First-principles data

r²SCAN+rVV10 gives HfO2:(La,V) in the polar Pca2₁ phase, on 9.38% and 9.38% of cation sites respectively (zero stress, one Hf26La3V3O64 special quasirandom structure (SQS)) (remark: the polar phase is strongly distorted) a CN_eff(La) of 6.8, an average bond distance of La to its bonded neighbors of 2.385 Å, a CN_eff(Hf) of 6.2, an average bond distance of Hf to its bonded neighbors of 2.116 Å, a CN_eff(V) of 4.5 and an average bond distance of V to its bonded neighbors of 1.807 Å.

r²SCAN+rVV10 predicts that polar orthorhombic (Pca21) Hf0.5Zr0.5O2 with La on 9.38% of the cation sites and V on 9.38% of the cation sites (stress-free, one quasi-random Hf13Zr13La3V3O64 cell) (remark: the polar phase is strongly distorted) has a CN_eff(La) of 6.8, an average bond distance of La to its bonded neighbors of 2.387 Å, a CN_eff(Hf) of 6.1, an average bond distance of Hf to its bonded neighbors of 2.111 Å, a CN_eff(Zr) of 6.3 and an average bond distance of Zr to its bonded neighbors of 2.133 Å.

r²SCAN+rVV10 predicts that polar orthorhombic (Pca21) HfO2 with La on 3.12% of the cation sites and V on 3.12% of the cation sites (stress-free, one quasi-random Hf30LaVO64 cell) has a CN_eff(La) of 6.8, an average bond distance of La to its bonded neighbors of 2.359 Å, a CN_eff(Hf) of 6.6, an average bond distance of Hf to its bonded neighbors of 2.128 Å, a CN_eff(V) of 4.8 and an average bond distance of V to its bonded neighbors of 1.855 Å.

r²SCAN+rVV10 gives the nonpolar orthorhombic Pbcn polymorph of HfO2 at an La cation fraction of 6.25% and a compensating O-vacancy site fraction of 1.56% (epitaxial constraint: polar phase (111), biaxial strain +3%, orientation of lowest energy for this phase, 1 SQS, Hf30La2O63) a CN_eff(La) of 6.2, an average bond distance of La to its bonded neighbors of 2.403 Å, a CN_eff(Hf) of 5.8, an average bond distance of Hf to its bonded neighbors of 2.096 Å, a CN_eff(O) of 2.9 and an average bond distance of O to its bonded neighbors of 2.103 Å.